Simulation summary

[DFT-r2SCAN] Ba2Ag4In3Sn in P-4m2, (001) surface, ending in half a plane of Ba over Ag: work function = 1.8 eV
[DFT-r2SCAN] D022 NbAl3 in I4/mmm, (001) surface, ending in NbAl over 2 Al: work function = 4.5 eV
[DFT-r2SCAN] Eu2AuGe3 in Fmmm, (001) face, outermost layer a half layer of Eu, subsurface 2 Ge: work function = 2.7 eV
[DFT-r2SCAN] YRu2Zn20 in Fd-3m, (100) face, outermost layer 4 Zn, subsurface Zn: work function = 4.3 eV